Calculated properties

compound & functional & remark & result \\
\hline
2D heterostructure MoSe2/WS2 & HSE06 with r2SCAN's spin-orbit shift & - & theoretical band gap E_g of WS2 2.04 eV; theoretical band gap E_g of MoSe2 1.79 eV \\
MoO3 on HfNBr & HSE06 with r2SCAN's spin-orbit shift & unreliable, as it has next to no gap & theoretical band gap E_g of HfNBr 2.97 eV; theoretical band gap E_g of MoO3 3.04 eV \\
2D heterostructure TiNBr/CdPSe3 & HSE06 with r2SCAN's spin-orbit shift & - & theoretical band gap E_g of CdPSe3 2.37 eV; theoretical band gap E_g of TiNBr 1.60 eV \\
2D heterostructure BiOBr/MoO3 & HSE06 with r2SCAN's spin-orbit shift & - & theoretical band gap E_g of MoO3 3.04 eV; theoretical band gap E_g of BiOBr 3.08 eV \\